First-principles data

PBEsol on HSE06 geometries predicts that a Cl substitutional on O paired with a Sr substitutional on Zr in monoclinic zirconia (charge -2, spin 1/2, on the O site with 3 Zr at a mean 2.09 Å, about C1 symmetry, nucleus: Zr with 7 O at 2.05 to 2.27 Å, 5.57 Å from the atom with the most spin) (remark: hardly checked against measurements for such a metal; much of the isotropic part may be the PAW potential's error; the isotropic part is numerically unsure by about 3 MHz; the orbital term is left out, and may be large; the isotropic part lacks core polarization) has an a_iso(⁹¹Zr) of -7.04 MHz.